Within hybrid DFT (HSE06), ZnHgBe2S4 (Cm) is found to have a cell parameter a of 12.52 Å, a unit-cell edge length b of 3.693 Å and a c-axis lattice parameter of 6.435 Å. Within DFT (r2SCAN), a neutral silver antisite on the selenium site (AgSe) (3-fold site) in a sheet of AgBSe2 (32-atom cell, from the pure elements) (remark: doubtful: it includes the strain energy of another functional's geometry) is found to have a defect formation energy of 2.75 eV. Within hybrid DFT (HSE06), a neutral vanadium-site vacancy (v_V) (site 3 of 4) in RhV15 (Pm-3m) (32-atom cell) is found to have a density of states within about 0.4 eV of the Fermi energy of 0.994 states/eV per atom. Within DFT (r2SCAN), a neutral copper-site vacancy (VCu) (14-fold site) in Al2ZnCu3 (Imma) (24-atom cell, from the pure elements) is found to have a defect formation energy of 0.27 eV. Within DFT (r2SCAN), gold replacing zinc (AuZn) in ZnMg3Ca2 (R-3m) (1 in 4) is found to have a substitution energy E_sub of -1.17 eV. Within MACE-MPA-0 (machine-learned potential), ScPdIn2 (Cmcm) is found to have an arithmetic mean of the Voigt and Reuss shear moduli of 22.83 GPa, a Hill Young's modulus E_H of 62.86 GPa, a Poisson's ratio ν_H in the Hill approximation of 0.377, a longitudinal sound velocity v_l (polycrystalline) of 3.908 km s⁻¹, a transverse acoustic velocity v_T in polycrystalline form of 1.739 km s⁻¹ and a Debye temperature from elastic constants of 211.9 K. Within PBEsol+DMFT, manganese replacing cobalt (MnCo) (12-fold site) in Co21B6Sn2 (Fm-3m) (1 in 21) is found to have a highest long-lived on-site d-electron moment in the paramagnetic (PM) phase of 2.091 Bohr magnetons and a maximum equal-time d-shell moment of 2.837 Bohr magnetons. Neutral interstitial selenium (Se_i) in cesium hexachloroselenate (Fm-3m) (36-atom cell, from the pure elements) was studied in DFT (PBEsol) (remark: doubtful), where its defect formation energy equals 0.85 eV.